Calculated properties

rhombohedral Hg3Be2S5 [R3m, No. 160] by rMS-RPBEl => effective mass of electrons 0.11 mₑ
trigonal Mg7Bi2 [P-31m, No. 162] by HSE06 => calculated bandgap 0.00 eV
monoclinic molybdenum oxytetrafluoride [C2/c, No. 15] by r²SCAN+rVV10 => B0 17 GPa
monoclinic PdCoNiAuIn6 [Pm, No. 6], -3% biaxial strain in the (001) plane by r²SCAN => density of states within about 0.2 eV of the Fermi energy 0.346 states/eV per atom, half-trace of the in-plane stress tensor (compression negative) -5.298 GPa